First-principles data

Q: What does r²SCAN+rVV10 give for AgGaSe2 (space group P-4m2)?
A: The enthalpy of formation is -0.48 eV per atom.
Measurements on AgGaSe2 (I-42d) find a formation enthalpy of -239.4 kJ/mol (298 K, EMF).

Task: estimate the r²SCAN+rVV10 result for monoclinic Pb₆S₅ (space group No. 12).
Answer: enthalpy of formation -0.51 eV per atom

Q: What does r2SCAN give for rhombohedral La₃O₃S (space group No. 148)?
A: The enthalpy of formation is -3.33 eV per atom.

Q: What does r2SCAN give for Cu2SnSe2S (space group Cmc21)?
A: The enthalpy of formation is -0.35 eV per atom.